Al5In2As4Sb3 [R3m]; DFT (LDA); volume per atom 26 Å³ per atom